Computed values

Crystal, Case, Functional, Remark, Result
amorphous In-Zn oxide (In:Zn = 5:1), "In atom (bonded to 5 O; 3.59 Å from the defect) at an O vacancy (charge 0; the missing O was bonded to 1 In and 2 Zn; nearest metals In at 1.7 Å, Zn at 1.7 Å, Zn at 2.6 Å, In at 3.5 Å and In at 3.6 Å)", LAK on r2SCAN geometries, "such values missed their lab check, which had only other elements; a learned potential made the glass", ¹¹⁵In NQCC (C_Q) -106 MHz
InGaZnO4 in the amorphous phase, "In atom (bonded to 5 O; 3.31 Å from the defect) at an O vacancy holding one H (charge -1; as H on metal; the missing O was bonded to 1 Ga and 2 Zn; nearest metals Zn at 1.9 Å, Ga at 2.0 Å, Zn at 2.1 Å, Ga at 2.6 Å and Zn at 2.9 Å)", HSE06 on r2SCAN geometries, "such values missed their lab check, which had only other elements; a learned potential made the glass; metals trap two of the electrons, and in HSE06 such forms are almost never as stable as charge +1; includes a lasting rearrangement of the glass", ¹¹⁵In NQCC (C_Q) -143 MHz
amorphous In-Zn-O with In:Zn = 1:1, "In atom (bonded to 5 O at 2.00 to 2.30 Å), defect-free, melt-quenched sample 1", r2SCAN with semicore states, "such values missed their lab check, which had only other elements; a learned potential made the glass", ¹¹⁵In NQCC (C_Q) -304 MHz
amorphous In-Ga-O with In:Ga = 3:1, "In atom (bonded to 6 O; 3.80 Å from the defect) at interstitial H (charge +1; as a hydroxyl; nearest metals Ga at 2.4 Å, In at 2.5 Å, Ga at 2.5 Å, In at 2.6 Å and In at 3.3 Å)", HSE06 on r2SCAN geometries, "such values missed their lab check, which had only other elements; a learned potential made the glass", ¹¹⁵In NQCC (C_Q) -258 MHz
In2O3 in the amorphous phase, "In atom (bonded to 5 O; 3.33 Å from the defect) at interstitial H (charge -1; as H on metal; nearest metals In at 1.8 Å, In at 1.9 Å, In at 3.2 Å, In at 3.3 Å and In at 3.4 Å)", r²SCAN, "such values missed their lab check, which had only other elements; a learned potential made the glass; usually not the lowest form at this charge; includes a lasting rearrangement of the glass; the sign means little, as η is near 1", ¹¹⁵In NQCC (C_Q) 90 MHz; quadrupole asymmetry parameter η 0.95
non-crystalline In–Ga–Zn oxide with [In]:[Ga]:[Zn] = 4:2:3, "In atom (bonded to 5 O; 3.01 Å from the defect) at interstitial H (charge +1; as a hydroxyl; nearest metals Zn at 2.5 Å, Zn at 2.5 Å, In at 2.5 Å, Ga at 2.8 Å and Ga at 2.8 Å)", HSE06 on r2SCAN geometries, "such values missed their lab check, which had only other elements; a learned potential made the glass", ¹¹⁵In NQCC (C_Q) 376 MHz
non-crystalline In–Ga–Zn oxide with [In]:[Ga]:[Zn] = 2:2:1, "In atom (bonded to 5 O at 2.11 to 2.25 Å), defect-free, melt-quenched sample 6", r2SCAN with semicore states, "such values missed their lab check, which had only other elements; a learned potential made the glass", ¹¹⁵In NQCC (C_Q) -184 MHz
non-crystalline In–Ga–Zn oxide with [In]:[Ga]:[Zn] = 5:1:6, "In atom (bonded to 5 O at 2.07 to 2.20 Å), defect-free, melt-quenched sample 2", r²SCAN, "such values missed their lab check, which had only other elements; a learned potential made the glass", ¹¹⁵In NQCC (C_Q) 210 MHz; quadrupole asymmetry parameter η 0.53
non-crystalline In–Ga–Zn oxide with [In]:[Ga]:[Zn] = 2:1:1, "In atom (bonded to 5 O at 2.08 to 2.25 Å), defect-free, melt-quenched sample 6", r2SCAN with semicore states, "such values missed their lab check, which had only other elements; a learned potential made the glass", ¹¹⁵In NQCC (C_Q) -190 MHz
amorphous In-Ga-Zn oxide (In:Ga:Zn = 4:1:1), "In atom (bonded to 6 O; 2.56 Å from the defect) at interstitial H (charge +1; as a hydroxyl; nearest metals In at 2.3 Å, In at 2.6 Å, Zn at 2.6 Å, In at 2.6 Å and In at 2.8 Å)", HSE06 on r2SCAN geometries, "such values missed their lab check, which had only other elements; a learned potential made the glass", ¹¹⁵In NQCC (C_Q) -160 MHz
amorphous In-Ga-O with In:Ga = 1:1, "In atom (bonded to 5 O; 3.61 Å from the defect) at an O vacancy holding one H (charge +1; as H on metal; the missing O was bonded to 1 In and 2 Ga; nearest metals Ga at 1.8 Å, Ga at 2.2 Å, In at 2.5 Å, Ga at 2.8 Å and In at 3.6 Å)", LAK on r2SCAN geometries, "such values missed their lab check, which had only other elements; a learned potential made the glass", ¹¹⁵In NQCC (C_Q) 162 MHz
amorphous In-Ga-O with In:Ga = 2:1, "In atom (bonded to 6 O; 3.44 Å from the defect) at an O vacancy holding one H (charge +1; as H on metal; the missing O was bonded to 2 In and 1 Ga; nearest metals In at 2.0 Å, In at 2.1 Å, Ga at 2.8 Å, In at 3.1 Å and Ga at 3.2 Å)", LAK on r2SCAN geometries, "such values missed their lab check, which had only other elements; a learned potential made the glass; includes a lasting rearrangement of the glass", ¹¹⁵In NQCC (C_Q) 150 MHz